First-principles data

Task: estimate the transition-state theory on r2SCAN+rVV10 (no better than guessing on published processes) result for the initial uptake of tricarbonyl(trimethylenemethane)ruthenium after the inhibitor aniline (100 Pa; a layer with a one-molecule gap in each cell wherever it stays) on bare W(110) as against amorphous SiO₂ with 4.1 × 10¹⁴ OH/cm² (precursor partial pressure 10 Pa) (remark: this method missed its lab check on sticking probabilities; first steps on ideal surfaces, not a film's selectivity; one patch of a glass that a learned potential made; the reference surface relaxed to a lower form; the slab has a lower form; this approach missed its lab check on selectivity; uptake on W(110) may be too high).
Answer: log10 uptake rate on W(110) minus log10 uptake rate on SiO₂ at 150 °C 7.6